P-3m1 Pt2Al3(01-12) with one adsorbed N atom per cell, 151 Å² surface cell by LAK + Boltzmann transport (remark: the same calculation in r2SCAN missed its lab check on pure metals) → diffuseness 1 - p of electron scattering (share of drift momentum lost, 0 if specular) 0.734, added resistivity times thickness per surface of a thick film (averaged over current directions) 21.38 μΩ cm nm, added resistivity times thickness per surface of a thick film (current along [2-1-10]) 14.79 μΩ cm nm, added resistivity times thickness per surface of a thick film (current along [01-1-1]) 27.99 μΩ cm nm, diffuse-scattering cross-section per defect 31.6 Å², rise in resistivity times thickness over the clean surface's, scaled to one defect per nm² 9.20 μΩ cm nm